Task: estimate the HSE06 + a hydrogenic model with r2SCAN's band mass result for B_{Si} in Si (remark: not checked against measurements).
Answer: (0/-) CTL above the VBM 0.05 eV and (0/-) CTL below the CBM 1.09 eV
When Si (cubic, Fd-3m) is measured, the defect level above the valence band is 44 meV (for B, 298 K, acceptor). When Si (diamond, Fd-3m) is measured, the defect level above the valence band is 0.045 eV (for B, acceptor).

Q: What does optB88-vdW//rev-vdW-DF2 give for the reaction CH2NH* → CH2N* + H* on Al-terminated Al3Ta(110) (remark: not checked against measurements)?
A: The ΔE of reaction with adsorbates at infinite separation is 0.14 eV.

Task: estimate the r2SCAN+rVV10 result for a restructured bare (001) surface of monoclinic HfO2 following uptake of 2.8 HF per nm² (simulation cell with a 1.05 nm² cross-section parallel to the surface) (remark: a rebuilt layer, which a real surface needn't reach).
Answer: total number of ruptured back bonds in the cell 1

Q: What does a mean-field microkinetic model on r2SCAN+rVV10//rev-vdW-DF2 (worse than guessing on published processes) give for thermal ALD growth of Rh on the (111) facet of rhodium by successive exposures to (cycloocta-1,5-diene)(ethylcyclopentadienyl)rhodium, O3 and H2 (doses: 10 Pa for 2 s then 100 Pa for 10 s then 100 Pa for 10 s, with 5 s purges, cod: 1,5-cyclooctadiene) (remark: this model missed its lab check; the model has no sink for the precursor's carbon, so any that stays limits growth; no sign that the precursor is stable; the slab's lower magnetic state isn't used)?
A: The upper temperature limit of the ALD window (scanned from 50 to 400 °C) is 400 °C.

Task: estimate the DFT-r2SCAN result for (111) cleavage through a layer of substitutional S on Cu sites in Cu (No. 225) (S in the uncleaved crystal, S areal density 4.52 nm⁻², i.e. 1 per 4 primitive 2D cells, uncharged cell, interlayer spacing 2.06 Å at the cut).
Answer: Bader charge on S -0.71 e, minimum S-Cu distance 2.527 Å and out-of-plane expansion at the sheet 0.10 Å

Task: estimate the r2SCAN+rVV10 result for a C atom (bonded to 3 H and In; one of 3 alike) of intact adsorbed InMe3 on (101)-oriented α-cristobalite SiO2 with surface concentrations of 2.4 × 10¹⁴ OSi(CH3)3/cm² and 2.4 × 10¹⁴ OH/cm² (adsorption density 0.61 nm⁻²) (remark: one of several forms of this termination).
Answer: C–H bond length 1.09 Å, C–In bond length 2.19 Å and height above the topmost non-hydrogen atom of the adsorbate-free surface -1.1 Å

Q: What does r2SCAN on r2SCAN+rVV10 geometries give for wurtzite AlN with La replacing Al at the 180° domain wall on (11-20) (inversion boundary with armchair structure, defects carrying charge 0, one in each 107 Å² of the wall plane) (remark: not checked against measurements; a deeper place may be missing)?
A: The trapping energy of the defect at the domain wall, positive if attractive is 0.052 eV.

Q: What does r2SCAN+SOC + a Boltzmann size-effect model give for VIr3 (Pm-3m) (averaged over orientations, single crystal with fully diffuse surfaces) (remark: not checked against measurements; its bulk resistivity comes from a calculation that missed its lab check)?
A: The resistivity of a 5 nm wide square wire at 295 K is 34.5 μΩ·cm, the resistivity of a 10 nm wide square wire at 295 K is 23.5 μΩ·cm, the resistivity of a 20 nm wide square wire at 295 K is 17.8 μΩ·cm and the resistivity of a 50 nm wide square wire at 295 K is 14.5 μΩ·cm.